Calculated properties

triclinic barium copper vanadium fluoride (Ba2Cu2VF12) (P-1) / r²SCAN+U / hole mass (at 10° from a) 14 m_e / hole mass (at 8° from [01−1]) 27 m_e
monoclinic rubidium samarium dysprosium sulfide (Rb3SmDy2S6) (C2/m) / r²SCAN+rVV10 / hole mass (along b) 0.66 m_e / hole mass (along a) 0.66 m_e / hole mass (normal to the ab plane) 4.3 m_e
monoclinic potassium manganese titanium chloride (KMnTiCl6) (C2/c) / r²SCAN+U+rVV10 / hole mass (at 3° from a) 2.7 m_e / hole mass (at 3° from the normal to the ab plane) 20 m_e
tetragonal Ba4SbAsO (I4mm) / r²SCAN+rVV10 / hole mass (in the ab plane) 0.28 m_e / hole mass (along c) 1.6 m_e
triclinic CeAgH2Br8 (P-1) / r²SCAN+rVV10 / hole mass (at 2° from b) 1.3 m_e / hole mass (at 18° from [10−1]) 4.1 m_e / hole mass (at 18° from [101]) 24 m_e
K4MgBr6 (R-3c) / r²SCAN+rVV10 / hole mass (in the ab plane) 8.1 m_e / hole mass (along c) 18 m_e
CdMnCl6 (R-3m) / r²SCAN+U+rVV10 / hole mass (in the ab plane) 4.2 m_e / hole mass (along c) 2.7 m_e
monoclinic thallium yttrium bismuth selenide (Tl3YBi2Se6) (C2/m) / r²SCAN+rVV10 / hole mass (at 7° from the normal to the ab plane) 0.54 m_e / hole mass (at 7° from a) 1.0 m_e / hole mass (along b) 1.3 m_e
Zn3CoAl8O16 (P-4m2) / r²SCAN+U / hole mass (in the ab plane) 37 m_e
monoclinic C10H22Cl4N2Pt (P2_1/c) / r²SCAN+rVV10 / hole mass (at 3° from a) 43 m_e
monoclinic gallium zirconium bromide (GaZrBr7) (Pc) / r²SCAN+rVV10 / hole mass (along b) 9.1 m_e / hole mass (at 30° from the normal to the bc plane) 9.9 m_e / hole mass (at 6° from [101]) 11 m_e
monoclinic K2ZrI4Cl2 (C2/m) / r²SCAN+rVV10 / hole mass (along b) 0.57 m_e / hole mass (along c) 0.81 m_e / hole mass (normal to the bc plane) 7.2 m_e
monoclinic sodium scandium plutonium sulfide (Na2ScPuS4) (P2/m) / r²SCAN / hole mass (at 4° from a) 8.4 m_e / hole mass (along b) 24 m_e / hole mass (at 4° from the normal to the ab plane) 40 m_e
orthorhombic AgInSe2 / r²SCAN+rVV10 / hole mass (along a) 0.39 m_e / hole mass (along b) 1.4 m_e / hole mass (along c) 1.6 m_e
rhombohedral cesium potassium copper arsenide (CsK2Cu3As2) (R-3m) / r²SCAN+rVV10 / hole mass (in the ab plane) 0.78 m_e / hole mass (along c) 1.7 m_e
orthorhombic cesium cerium nickel sulfide (CsCeNiS3) (Cmcm) / r²SCAN+rVV10 / hole mass (along a) 3.5 m_e / hole mass (along c) 12 m_e